Within PBEsol+DMFT, a neutral Mn vacancy in YMn2B2 (I4/mmm) (25-atom cell) is found to have a largest paramagnetic-state d-shell local moment at long times of 1.260 μ_B and an instantaneous d-shell moment (maximum over sites) of 2.301 μ_B.
The (110) surface of NiB (I41/amd) (4.1 Å thick film) was studied in r2SCAN+rVV10, where its surface energy σ equals 1.89 J m-2.
Within DFT (r2SCAN), TlWO4 (Cmmm) is found to have an optical reflectance for 589 nm light of 23.47 %, a n at 589 nm of 2.666, a k at 589 nm of 0.703, a n at 193 nm of 1.456 and a k at 193 nm of 1.148.
Within DFT (r2SCAN), the (110) surface of Cu4Pt2La3 (C2/m) (7.9 Å thick film) is found to have an average nearest-neighbor distance of 2.599 angstrom, a height difference between the highest and lowest nuclei in the film of 6.262 angstrom and a separation of the closest pair of atoms of 2.412 angstrom.
A freestanding sheet of CaSr2I6 was studied in r2SCAN+rVV10, where its ionization potential equals 7.19 eV.
Au_Hg in wurtzite-stannite SnHgAg2Se4 (substitution level 1/4) was studied in DFT (PBEsol), where its energy of substitution equals 0.90 eV.
Within DFT (PBEsol), Au2MnMg (P4/mmm) (remark: without LO-TO splitting) is found to have a highest-frequency Γ mode without LO–TO splitting of 253 cm-1.
MoTi3C4 (R-3m) was studied in DFT (PBEsol), where its frequency of the lowest Γ-point optical mode (negative values denote imaginary frequencies) equals 128.0 cm-1.
The (110) surface of TlHg (Pm-3m) (8.0 Å thick film) was studied in DFT (r2SCAN), where its D(E) averaged from about 0.2 eV below to about 0.2 eV above E_F equals 0.522 states/eV per atom.
Ni4PtZr (F-43m) was studied in DFT (LDA), where its D(E) averaged from about 0.4 eV below to about 0.4 eV above E_F equals 1.097 states/eV per atom.
Neutral v_Nb (site 2 of 2) in VNb2TaN4 (P3m1) (32-atom cell, μ_i = μ_i(pure element)) was studied in hybrid DFT (HSE06) (remark: doubtful: it includes the strain energy of another functional's geometry), where its defect formation enthalpy ΔH_f equals 4.71 eV.
Within r2SCAN+rVV10, the (10-10) surface of Ni3Co8Fe (P-31m) (11.1 Å thick film) is found to have a total magnetic moment per atom of 1.67 μ_B/atom.